ωB97M-V/SMD//B3LYP-D4 with no outer waters predicts that [TiCl3(OH)2(H2O)]²⁻ dissolved in water (distorted octahedral, doublet) has an IAO charge on Ti of 1.17 e, an average net charge per Cl ligand from IAO population analysis of -0.70 e, an intrinsic atomic orbital (IAO) charge of the aqua ligand of 0.05 e, a ⟨q_IAO⟩ of the OH ligands of -0.55 e, a most positive H atomic charge (IAO) of 0.415 e and a spin population on Ti of 0.98.
r²SCAN with HSE06 band edges predicts that B incorporated on the O sublattice in zircon (ZrSiO4) (remark: the carriers may be the host's own; a charge may not be stable) has a lowest thermodynamically stable charge state of -3 e.
optB88-vdW//rev-vdW-DF2 gives the reaction chd* → cyclo[CH2CHCHCHCHCH]* + H* on Ru(0001) precovered with 1.9 (MeCp) per nm² (1.59 nm² cell, chd: 1,3-cyclohexadiene) (remark: the same calculation in rev-vdW-DF2 missed its lab check on clean surfaces' barriers) a transition-state energy relative to the adsorbed reactant of 0.28 eV.
DD-r²SCAN predicts that Au incorporated on the Ga sublattice in beta-gallium oxide [C2/m, no. 12] (on the Ga site with 6 O neighbours at a mean 2.00 Å, net spin 1 μB at charge +1 and 0 μB at charge 0) (remark: such values missed their lab check) has a classical (Franck-Condon) emission energy for radiative electron capture at charge +1 of 1.66 eV and a vertical photoionisation energy for electron release from charge state 0 of 4.10 eV.